compound, case, functional, remark, E_ads = E(surface + reactant) − E(surface) − E(reactant) [eV], net energy change from isolated reactants to isolated products [eV], E(adsorbed products) − E(separated reactants) [eV]
amorphous SiO2 with 4.1 OH per nm², "etch step (*O)SiF3 + CHF3(g) → *OCHF2 + SiF4(g) (CHF3 breaking the last Si-O back bond; once the site has reacted with 2 HF), at the Si that starts bonded to F at 1.56, F at 1.57, F at 1.57 and O at 1.60 Å, whose 1.60 Å bond breaks, 1.45 nm² cell", HSE06-D3(BJ)//r²SCAN+rVV10 with a CCSD(T) cluster correction, "not checked against measurements; one patch of a glass that a learned potential made; one site of one small amorphous model; the surface is metastable, as it has a lower form", -0.25, 0.20, -0.10